We ran DFT-r2SCAN on an O atom (neighbours Ga at 1.84 Å (which has 4 O), Ga at 1.84 Å (4 O), Zn at 2.03 Å (4 O); 3.77 Å from the defect) at an O vacancy (charge 0; the missing O was bonded to 1 In and 2 Ga; nearest metals Ga at 1.9 Å, In at 2.2 Å, Ga at 3.0 Å, In at 3.0 Å and Zn at 3.5 Å) in InGaZnO4 with an amorphous structure (remark: such values missed their lab check; a learned potential made the glass; includes a lasting rearrangement of the glass) and found that its ¹⁷O NMR quadrupolar coupling parameter C_Q is 5.33 MHz and its asymmetry ηQ of the quadrupole coupling tensor is 0.70.